Calculated properties

With DFT-HSE06, we obtain for Ta2MoO6 (C2/m) a highest spin magnetic moment among all atomic sites of 2.166 μB.

With DFT-r2SCAN, we obtain for orthorhombic CeGaO₃ (Pnma, orthorhombic) a highest spin magnetic moment among all atomic sites of 0.969 μB.

Calculations on Cs2LiCrBr6 (P-3m1) with BLYP yield a highest spin magnetic moment among all atomic sites of 2.861 μB.

With N12, we obtain for triclinic ZnCo₃Te₄O₁₂ (P-1, triclinic) (remark: not the ground state) a highest spin magnetic moment among all atomic sites of 2.490 μB and a formation energy referenced to the Pnma phases of CoTeO₃ and ZnTeO₃ of 1.576 meV per atom.

Calculations on the (010) surface of monoclinic FeNb₂O₆ (C2/m, monoclinic) (3.7 Å film) with DFT-r2SCAN yield a highest spin magnetic moment among all atomic sites of 3.434 μB.

With PBEsol+U+SOC, we obtain for rhombohedral RbCrSe₂ (R3m, rhombohedral) a highest spin magnetic moment among all atomic sites of 3.318 μB and a largest orbital moment magnitude on any atom of 0.007 μB.

With DFT-r2SCAN, we obtain for the (110) surface of PdCrO4 (I41md) (6.7 Å film) a highest spin magnetic moment among all atomic sites of 1.701 μB.

Calculations on Zn incorporated on the Mo sublattice (ZnMo) in trigonal ZrMo₂O₈ (P-3m1, trigonal) (16.7% Zn) with r²SCAN+D3(BJ) (remark: doubtful) yield a highest spin magnetic moment among all atomic sites of 1.813 μB.

With DFT-r2SCAN, we obtain for the (110) surface of K3CrH6 (Fm-3m) (11.9 Å film) a highest spin magnetic moment among all atomic sites of 2.331 μB.

Calculations on rhombohedral CsCeS₂ (R-3m, rhombohedral) with DFT-PBEsol yield a highest spin magnetic moment among all atomic sites of 0.899 μB.

Calculations on double perovskite Ca₂FeOsO₆ (P2₁/c, monoclinic) with mBEEF (remark: doubtful: the moment doesn't fit the electron count, so bands are partly filled on this k-mesh) yield a highest spin magnetic moment among all atomic sites of 4.074 μB.

Calculations on monoclinic MgNiP₂O₇ (C2, monoclinic) with WC yield a highest spin magnetic moment among all atomic sites of 1.620 μB.